formula	case	theory	remark	log10 of the backward rate constant in site⁻¹ s⁻¹ at 300 °C and unit coverages
HCOOH* → HCOO* + H* on Ru(0001) precovered with 1.3 hfac nm⁻²	1.59 nm² cell, hfac: hexafluoroacetylacetonate	harmonic transition-state theory on rev-vdW-DF2	this method missed its lab check on clean surfaces' barriers	1.8
the reaction CH* → C* + H* on Si-terminated HfSi(210) (axes b < c < a)	-	harmonic transition-state theory on r²SCAN+rVV10//rev-vdW-DF2	the same calculation in rev-vdW-DF2 missed its lab check on barriers; the surface itself rearranges	5.5